Calculated properties

wurtzite GaN in P63mc, Fe on Ga's site next to Mg on Ga's site, charge -1, Cs symmetry by RPBE at r2SCAN's lattice -> ⟨d(Mg–N)⟩ over 4 N neighbors of the defect Mg 2.027 Å